Simulation summary

[HISS] 4H-SiC (P63mc), interstitial C next to interstitial O, net spin 1 μB at charge -1 and 0 μB at charge -2 (remark: such values missed their lab check): emission width at 0 K (hole capture at charge -2) = 0.38 eV